Computed values

Calculations on an In atom (neighbours O at 2.08, 2.09, 2.13, 2.26 and 2.27 Å; nearest metal Zn at 3.10 Å; 2.35 Å from the defect) at an O vacancy (charge +1; the missing O was bonded to 3 In and 1 Zn; nearest metals In at 2.1 Å, In at 2.3 Å, In at 2.4 Å, Zn at 2.4 Å and Zn at 3.0 Å) in InGaZnO$_{4}$ with an amorphous structure with HSE06 on r2SCAN geometries (remark: not checked against measurements; a learned potential made the glass; it may ionize in a larger cell; this method's Ga and In couplings were 30 to 70% too small in two measured radicals; the isotropic part lacks core polarization; this form is never the stable one in HSE06) yield a ¹¹⁵In Fermi contact hyperfine coupling of 367 MHz, a ¹¹⁵In HFCC (smallest-magnitude principal component) of 360 MHz, an intermediate-magnitude principal value of the ¹¹⁵In hyperfine tensor of 362 MHz and a principal ¹¹⁵In hyperfine coupling constant of greatest magnitude of 379 MHz.